Computed values

- wz-GaN with a cation-site La concentration of 16.7%, cell relaxed to zero stress, single Ga₄₀La₈N₄₈ SQS, all units switched together via the layered hexagonal phase: r2SCAN+rVV10 (remark: not checked against measurements) switching barrier 402.9 meV per formula unit, energy of the reversed state relative to the start, with the dopants left in place 10.0 meV per formula unit, spontaneous polarization (half the charge switched along c) 120.2 μC/cm²
- sodium adatom on a free-standing trigonal-prismatic (2H) MoS₂ monolayer: dielectric-dependent range-separated hybrid r2SCAN (remark: a shallow level, mostly set by the cell's size; depends on the cell's size; such values missed their lab check) transition level above valence band (+1/0) 2.04 eV, transition level below conduction band (+1/0) 0.71 eV, transition level relative to the vacuum level (+1/0) -4.62 eV
- CH₂* + O* -> CH* + OH* on Ni (111): RPBE//rev-vdW-DF2 (remark: not checked against measurements) reaction energy (each species adsorbed separately) -0.15 eV
- hydroxylated α-cristobalite SiO₂(101) (single silanols, 4.9 OH/nm²), surface O atom (bonded to H and Si, and to Nb of the adsorbate; donating an H bond to O; level with the adsorbate-free surface's top heavy atom) beside intact adsorbed Nb(OEt)5, surface coverage 0.61 nm⁻²: r2SCAN on r2SCAN+rVV10 geometries Bader charge of O (ground state) -1.50 e, Bader charge of O (with the core hole, counting its charge) -1.04 e
- Co(0001) with 1.2 Br per nm² on its terrace, etch step *Co + *Br → CoBr(g) (the Co is an adatom, and takes Br from the terrace), 0.84 nm² cell: RPBE//r2SCAN+rVV10 (remark: not checked against measurements; the product is barely a minimum) reaction energy (to the adsorbed products, before desorption) 0.23 eV
- Si, Pt-H pair (Pt_Si–Hᵢ), charge 0, spin 1/2, about Cs symmetry, nucleus: Pt with 1 H at 1.62 Å and 4 Si at 2.37 to 2.38 Å, part of the defect and with the most spin: PBEsol on HSE06 geometries net spin on the atom (in its Voronoi cell) 0.162 electrons
- amorphous In-Ga oxide (In:Ga = 1:1), O atom (neighbours Ga at 1.86 Å (which has 3 O), Ga at 1.94 Å (5 O), In at 2.07 Å (7 O); 3.32 Å from the defect) at an O vacancy (charge 0; the missing O was bonded to 1 In and 2 Ga; nearest metals Ga at 1.6 Å, In at 1.6 Å, Ga at 2.7 Å, Ga at 3.0 Å and In at 3.2 Å): LAK with a full core hole on r2SCAN geometries (remark: such values missed their lab check; a learned potential made the glass) shift of the onset of the O K-edge absorption (relative to the same atom without the defect) -0.36 eV, shift of the centroid of the O K-edge absorption (relative to the same atom without the defect) -0.09 eV
- (0001) face of beta-Si₃N₄ carrying 6.0 OH and 6.0 NH groups per square nanometer, etch step (*N)2(*NH)SiF + H2O(g) → (*N)2SiF(OH)···*NH2 (H2O adding across the Si-N back bond (to *NH)), 1.50 nm² surface cell: transition-state theory on HSE06-D3(BJ)//r2SCAN+rVV10 (remark: r2SCAN+rVV10 missed its lab check on barriers; the surface is metastable, as it has a lower form) log10 of the rate of crossing the barrier in s⁻¹ (from the gas at 1 Torr, per free site, 25 °C) -20.9, log10 of the rate of crossing the barrier in s⁻¹ (from the gas at 1 Torr, per free site, 250 °C) -11.1, log10 of the rate of crossing the barrier in s⁻¹ (from the gas at 1 Torr, per free site, 600 °C) -5.8, log10 of the rate constant of crossing the barrier in s⁻¹ (from the adsorbed state, 25 °C) -18.5, log10 of the rate constant of crossing the barrier in s⁻¹ (from the adsorbed state, 250 °C) -5.4, log10 of the rate constant of crossing the barrier in s⁻¹ (from the adsorbed state, 600 °C) 1.6
- threefold-coordinated Ge atom bonded to two Ge and one O, close to the GeO₂/Ge(001) interface, 0.9 Å into the Ge from interface 1, total charge 0, reaction: Ge-H → bare Ge + H on a nearby anion: HSE06 (remark: one path at one site in one model; not checked against measurements) forward barrier 0.83 eV, reverse barrier 0.08 eV, reaction energy (final less initial state) 0.75 eV
- beta-Ga₂O₃ in C2/m, No. 12, Ga-site Mg (Mg_Ga), on Ga bonded to 6 O at 2.00 Å on average, magnetization 1 μB per cell at charge 0 and 0 μB per cell at charge -1: DD-r2SCAN (remark: the carrier changes its orbital on the way; this level is far from its measurements; such barriers missed their lab check, and real ones can be far lower) classical capture barrier from the configuration-coordinate curves (electron capture at charge 0) 1.04 eV, Marcus capture barrier (electron capture at charge 0) 1.27 eV
- CH3Cl adsorbed on Co/Si-terminated CoSi2(110): rev-vdW-DF2 zero-point energy change on adsorption 0.03 eV, net Bader charge on the adsorbate 0.03 e, work function change on adsorption (one adsorbate per 1.21 nm²) -0.60 eV, highest harmonic wavenumber of the adsorbate 3088 cm-1
- aqueous-phase reaction of the OH⁻ anion with the cyclic silicon nitride cluster Si(OH)₂NH(SiH₂NH)₃ that breaks the Si–N bond of Si(OH)₂-NH, explicit solvation by 3 further H2O, 1 mol dm⁻³ etchant, by an associative mechanism: LC-ωPBE-D3(BJ)/SMD//B3LYP-D4 (remark: this method missed its lab check) Gibbs energy of the reactant complex relative to the separated reactants (25 °C) -4.8 kJ/mol, Gibbs energy of the first transition state relative to the separated reactants (Si-O forms and H transfer, 25 °C) 51.6 kJ/mol, Gibbs energy of the first intermediate relative to the separated reactants (adduct, 25 °C) 10.2 kJ/mol, Gibbs energy of the second intermediate relative to the separated reactants (adduct, 25 °C) 61.4 kJ/mol, Gibbs energy of the product complex relative to the separated reactants (25 °C) -22.0 kJ/mol
- Rh₅Ca₂B₄ in Fmmm, No. 69, crystal structure from r²SCAN, cell edges a, b, c in order of increasing length: HSE06 + Boltzmann transport with a constant mean free path (remark: not checked against measurements) transverse orbital magnetoresistance Δρ/ρ (averaged over three axes, with field times mean free path at 100 T nm) 1.5 %, transverse orbital magnetoresistance Δρ/ρ (averaged over three axes, with field times mean free path at 1000 T nm) 38 %, longitudinal orbital magnetoresistance Δρ/ρ (averaged over three axes, with field times mean free path at 100 T nm) 0.84 %, longitudinal orbital magnetoresistance Δρ/ρ (averaged over three axes, with field times mean free path at 1000 T nm) 21 %
- an O vacancy near the interface of SiO2 on Si3N4, 0.4 Å into the amorphous SiO2 from interface 1, at a site bonded to 2 Si: TASK (remark: one site in one model; not converged with the cell's size; the same calculation in HSE06 missed its lab check) effective correlation energy U (charge +1) -0.62 eV
- a-HfO₂-coated a-In₃GaZn₂O₈, Zn atom (bonded to 4 O at 1.91 to 2.05 Å; 2.4 Å into the amorphous In3GaZn2O8 from the interface) in a stack: PBEsol ΔSCF on HSE06 geometries (remark: atoms' shifts narrowly missed their lab check; one small model of the interface) core-level Zn 2p binding-energy shift (relative to the mean line inside the amorphous In3GaZn2O8) -0.33 eV, initial-state part of the Zn 2p shift (relative to the mean line inside the amorphous In3GaZn2O8) -0.23 eV, final-state (screening) part of the Zn 2p shift (relative to the mean line inside the amorphous In3GaZn2O8) -0.10 eV
- In-Ga-Zn oxide (amorphous, 1:4:1 metal atomic ratio), O atom (bonded to 1 In and 2 Ga at 1.87 to 2.24 Å), non-defective cell, melt-quench realization 2: r²SCAN (remark: such values missed their lab check; a learned potential made the glass) quadrupole coupling C_Q of ¹⁷O 4.69 MHz, field-gradient asymmetry η 0.31
- amorphous In-Ga-Zn oxide (In:Ga:Zn = 1:1:4), In atom (bonded to 6 O at 2.06 to 2.34 Å), defect-free, quenched sample 4: HSE06 on r2SCAN geometries (remark: such values missed their lab check, which had only other elements; a learned potential made the glass) quadrupole coupling C_Q of ¹¹⁵In -266 MHz
- α-Al₂O₃ in R-3c, No. 167, C-vacancy pair (C_Al–V_Al), charge +2, spin 2, about C1 symmetry, nucleus: Al with 6 O at 1.82 to 2.05 Å, 1.89 Å from the atom with the most spin: DD-PBE0 on HSE06 geometries (remark: the ground state is unsure; the isotropic part lacks core polarization) isotropic ²⁷Al hyperfine coupling a -6.60 MHz, axial ²⁷Al hyperfine coupling b (A∥ = a + 2b) 0.29 MHz
- splitting of a free POBr molecule into neutral PO and Br fragments: B2GP-PLYP-D3(BJ)//ωB97X-D3(BJ) (remark: not checked against measurements) bond dissociation energy at 0 K 3.01 eV
- TiN in Fm-3m, Ar trapped at a vacancy of Ti, Ar next to 6 N and 12 Ti, including the vacancy's formation, Ar taken from Ar gas, removed Ti referred to the pure element: PBEsol on rescaled r2SCAN geometries (remark: not checked against measurements) solution energy (without zero-point energy) 11.61 eV, solution energy (with zero-point energy from r2SCAN) 11.67 eV
- Ge in Fd-3m, No. 227, under (111)[1-10] shear, all other stress components relaxed: r²SCAN distance between the Ge-Ge neighbours that the load stretches most (at 17.5% shear strain) 2.495 Å, distance between the Ge-Ge neighbours that the load stretches most (at 21% shear strain) 2.508 Å, distance between the Ge-Ge neighbours that the load stretches most (at 24.5% shear strain) 2.521 Å, distance between the Ge-Ge neighbours that the load stretches most (at 28% shear strain) 2.535 Å, distance between the Ge-Ge neighbours that the load stretches most (at 31.5% shear strain) 2.551 Å
- gaseous Ru(allyl)Br, name: (allyl)bromoruthenium: ωB97M-V//ωB97X-D3(BJ) (remark: the singlet is spin-contaminated, so the true gap is probably about twice this) electronic energy of the singlet relative to the triplet 0.32 eV
- an isolated pair of neutral Sr and Pb atoms, lowest electronic state found, relative to the separate atoms: scalar-relativistic CCSD(T) (remark: not checked against measurements; lacks spin-orbit coupling, which matters here) interaction energy (1.1 Å apart) 188.6 eV, interaction energy (1.2 Å apart) 127.4 eV, interaction energy (1.3 Å apart) 87.60 eV, interaction energy (1.4 Å apart) 60.99 eV, interaction energy (1.5 Å apart) 42.81 eV, interaction energy (1.6 Å apart) 30.21 eV
- gas-phase reaction MoCl(NH2)4 → MoCl(NH2)3 + NH2: CCSD(T)//PBE0-D3(BJ) (remark: not checked against measurements; a ground state's spin is unsure) bond dissociation enthalpy at 298 K 268.6 kJ/mol